Simulation summary

crystal  system  method  remark  adsorption energy (negative if bound) [eV]
H2 on Al/Ir-terminated IrAl(110) with 2.9 preadsorbed N(CH3)2 per nm²  1.02 nm² cell  r2SCAN+rVV10//rev-vdW-DF2  the same calculation in rev-vdW-DF2 missed its lab check on clean surfaces  -0.07
MoF6 adsorbed on bare MgO(100)  coverage 0.71 per nm², intact  rev-vdW-DF2//r2SCAN+rVV10  not checked against measurements; a bond of the surface opens  -1.86
N2O adsorbed on ethylbenzene-precovered Mo(110) (1.7 PhEt/nm²)  1.75 nm² cell, PhEt: ethylbenzene  RPBE//rev-vdW-DF2  the same calculation in rev-vdW-DF2 missed its lab check on clean surfaces; it may split as it lands; the search may have missed a lower arrangement of the layer  -1.75
adsorbed SiH2Cl2 on bare amorphous Al2O3  coverage 0.90 per nm², intact  ωB97M-V//r2SCAN+rVV10  not checked against measurements; one small patch, and a learned potential made the glass; at best metastable, as a reacted form is lower in r2SCAN+rVV10  -0.67